Simulation summary

| formula | space group | system | functional | remark | result |
|---|---|---|---|---|---|
| CdTe3Zn2 | C2221 | (100)-plane biaxial strain: +2.25% | r2SCAN meta-GGA | - | hole mass (harmonic mean over directions) 0.227 m_e; energy relative to the unstrained cell 4.834 meV/atom; mean in-plane stress, positive in tension 1.182 GPa |
| ZnTa2O6 | P42/mnm | - | r2SCAN meta-GGA | - | hole mass (harmonic mean over directions) 1.860 m_e |
| WMo3Te8 | Imm2 | - | DFT-LDA | - | hole mass (harmonic mean over directions) 1.353 m_e |
| α-Hg2MoO4 | C2/c | +0.8% uniaxial strain along [001] | rev-vdW-DF2 | - | hole mass (harmonic mean over directions) 0.556 m_e; energy relative to the unstrained cell 0.154 meV/atom; uniaxial stress, positive in tension 0.486 GPa |
| BaCaO6Ti2 | P4mm | keeping the BaSrTi2O6 lattice | WC | - | hole mass (harmonic mean over directions) 1.536 m_e |
| Br2CdF2K2 | P4/mmm | keeping the K2CdF2I2 lattice | rev-vdW-DF2 | - | hole mass (harmonic mean over directions) 1.276 m_e |
| Cl4N4SnTi3 | Cmm2 | - | PBE+D3(BJ) | doubtful | hole mass (harmonic mean over directions) 0.528 m_e |
| O2PbSeZr | P4/mmm | - | DFT (PBE) | - | hole mass (harmonic mean over directions) 0.179 m_e; shear modulus (Hill average) 52.29 GPa; Young's modulus (Hill average) 133.7 GPa; elastic constant C11 271.8 GPa; elastic constant C12 101.0 GPa |
| CuH2O2Rb | C2 | - | r2SCAN meta-GGA | doubtful | hole mass (harmonic mean over directions) 6.233 m_e |
| cubic calcium zirconium trioxide | Pm-3m | - | DFT (PBE) | doubtful | hole mass (harmonic mean over directions) 1.317 m_e |
| ordered WSe1.75Te0.25 | Cm | uniaxial [010] strain of -0.8% | PBE+D3(BJ) | - | hole mass (harmonic mean over directions) 0.922 m_e; energy relative to the unstrained cell 0.803 meV/atom; uniaxial stress, positive in tension -1.529 GPa |
| InN3Sc2 | P-3m1 | (10-10)-plane biaxial strain: +1% | r2SCAN meta-GGA | - | hole mass (harmonic mean over directions) 0.438 m_e; energy relative to the unstrained cell 3.207 meV/atom; mean in-plane stress, positive in tension 4.259 GPa |